Calculations on tetragonal K6ZnCdH10 (I-42m) (-1% biaxial strain in the (001) plane) with PBEsol yield a hole mass (harmonic mean over directions) of 1.826 m_e, an energy relative to the unstrained cell of 0.431 meV/atom and a mean in-plane stress, positive in tension of -0.302 GPa.
With mBEEF, we obtain for orthorhombic SrCaMgPAs (Cmc21) (+3.6% biaxial strain in the (100) plane) a hole mass (harmonic mean over directions) of 0.493 m_e and a mean in-plane stress, positive in tension of 3.011 GPa.
With r²SCAN+rVV10, we obtain for orthorhombic C3H3BrO2 (Cmc21) (at 1 GPa) a hole mass (harmonic mean over directions) of 4.854 m_e and a median energy of the optical transitions of 8.824 eV.
With PBEsol+U, we obtain for MnZnF4 (Pnc2) (remark: not the ground state; doubtful) a hole mass (harmonic mean over directions) of 3.033 m_e.
Calculations on Pb3ZrTi2O9 (P4/mmm) (at 6 GPa) with PBEsol yield a hole mass (harmonic mean over directions) of 0.405 m_e.
With LDA, we obtain for rhombohedral CdAlAsTe (R3m) a hole mass (harmonic mean over directions) of 0.137 m_e, a shear modulus (Hill average) of 24.91 GPa, a Young's modulus (Hill average) of 65.70 GPa, an elastic constant C11 of 95.43 GPa and an elastic constant C12 of 40.34 GPa.
Calculations on tetragonal LiSr2AuO4 (P4/mmm) (+1% biaxial strain in the (001) plane) with TASK yield a hole mass (harmonic mean over directions) of 1.363 m_e.
Calculations on trigonal Al6P2AsSb3 (P3m1) with r2SCAN yield a hole mass (harmonic mean over directions) of 0.298 m_e, a shear modulus (Hill average) of 37.98 GPa, a Young's modulus (Hill average) of 95.82 GPa, an elastic constant C11 of 121.2 GPa and an elastic constant C12 of 42.83 GPa.
With HLE16, we obtain for monoclinic KMgCuTe2 (P2/c) a hole mass (harmonic mean over directions) of 1.383 m_e.
Calculations on Ba3Bi2As4 (C2/c) with r2SCAN yield a hole mass (harmonic mean over directions) of 0.450 m_e.
With r2SCAN, we obtain for orthorhombic Ag2CuF4 (Cmce) (+1% biaxial strain in the (001) plane, other dimensions held) a hole mass (harmonic mean over directions) of 1.776 m_e, a largest spin moment on one atom of 0.716 μB, an energy relative to the unstrained cell of 0.757 meV/atom and a mean in-plane stress, positive in tension of 1.334 GPa.
With rev-vdW-DF2, we obtain for α-N (Pa-3) (at 1 GPa) (remark: doubtful: the pseudopotential, basis or grid may have caused an error) a hole mass (harmonic mean over directions) of 6.787 m_e.
With LAK, we obtain for Ca2Ta2O7 (Fd-3m) a hole mass (harmonic mean over directions) of 1.777 m_e.
With r²SCAN+D4, we obtain for monoclinic C7H4Cl2O (P21) (+1.5% biaxial strain in the (001) plane) (remark: doubtful) a hole mass (harmonic mean over directions) of 3.233 m_e.
With PBEsol, we obtain for cubic Rb2MgCdF6 (Fm-3m) (-1% biaxial strain in the (001) plane) (remark: doubtful: two programs disagree under PBEsol) a hole mass (harmonic mean over directions) of 6.075 m_e.
Calculations on trigonal MgZnSe2 (P3m1) (+4.5% uniaxial strain along [0001]) with r2SCAN yield a hole mass (harmonic mean over directions) of 0.435 m_e, an energy relative to the unstrained cell of 12.68 meV/atom and a uniaxial stress, positive in tension of 3.817 GPa.
Calculations on trigonal KGeBiI6 (P312) with r2SCAN (remark: doubtful) yield a hole mass (harmonic mean over directions) of 4.681 m_e.
Calculations on tetragonal urea (CH4N2O) (at 1 GPa) with MGGAC yield a hole mass (harmonic mean over directions) of 4.828 m_e.
Calculations on monoclinic C13H10N4O5 (C2) (+3% biaxial strain in the (010) plane) with r²SCAN+D3(BJ) (remark: doubtful) yield a hole mass (harmonic mean over directions) of 5.167 m_e.
With r2SCAN, we obtain for MgZn4O5 (Immm) (+2% biaxial strain in the (001) plane, other dimensions held) (remark: doubtful) a hole mass (harmonic mean over directions) of 0.912 m_e.
Calculations on monoclinic La2YIn3S6 (C2/m) (+1.5% biaxial strain in the (010) plane) with r2SCAN yield a hole mass (harmonic mean over directions) of 0.379 m_e, an energy relative to the unstrained cell of 3.069 meV/atom and a mean in-plane stress, positive in tension of 1.203 GPa.
With r2SCAN, we obtain for trigonal MgAl2SnO6 (P-3m1) a hole mass (harmonic mean over directions) of 1.343 m_e.
Calculations on alpha-V2O5 (Pmmn) (+4.5% shear strain between [001] and [010]) with MS-PBEl yield a hole mass (harmonic mean over directions) of 2.610 m_e.
Calculations on tetragonal RhSi4O10 (P4/ncc) with BEEF-vdW yield a hole mass (harmonic mean over directions) of 3.280 m_e and a largest spin moment on one atom of 1.694 μB.
Calculations on Pb2HgS2Cl2 (C2/m) with PBEsol (remark: doubtful) yield a hole mass (harmonic mean over directions) of 2.153 m_e.
Calculations on ZnSnSSe (P63mc) (-1% biaxial strain in the (0001) plane) with GLLB-SC yield a hole mass (harmonic mean over directions) of 0.643 m_e.
Calculations on CdB2O4 (I4/m) (-2.4% uniaxial strain along [001]) with rev-vdW-DF2 yield a hole mass (harmonic mean over directions) of 1.587 m_e.
Calculations on orthorhombic SnSi2O6 (C222) (on the lattice of Si2GeO6) with PBEsol (remark: doubtful) yield a hole mass (harmonic mean over directions) of 2.044 m_e.
Calculations on cubic Xe (Im-3m) with HSE06+D3 (remark: doubtful) yield a hole mass (harmonic mean over directions) of 2.066 m_e.
Calculations on monoclinic C10H8 (P21/c) (at 0.5 GPa) with r²SCAN+D3(BJ) (remark: doubtful) yield a hole mass (harmonic mean over directions) of 2.247 m_e.
Calculations on cubic Rb4MoS4 (P-43m) (+3.6% shear strain between [110] and [001]) with r2SCAN yield a hole mass (harmonic mean over directions) of 2.352 m_e, a largest spin moment on one atom of 1.475 μB, an energy relative to the unstrained cell of 0.939 meV/atom and a shear stress of 0.247 GPa.
With r2SCAN, we obtain for trigonal Pb3Cd3S2Se4 (P-3m1) a hole mass (harmonic mean over directions) of 0.351 m_e, a shear modulus (Hill average) of 28.46 GPa, a Young's modulus (Hill average) of 74.16 GPa, an elastic constant C11 of 97.31 GPa and an elastic constant C12 of 43.77 GPa.